Compound & Case & Theory & Distance between Rh and Br [Å] \\
\hline
gaseous RhBr⁻ & doublet, anion of: rhodium monobromide & ωB97X-D3(BJ) & 2.433 \\